When Ba₄CaU₃O₁₂ [C2/m, no. 12] is calculated with r2SCAN+U, the me* along a is 2.8 m0 and the electron effective mass along b is 2.9 m0.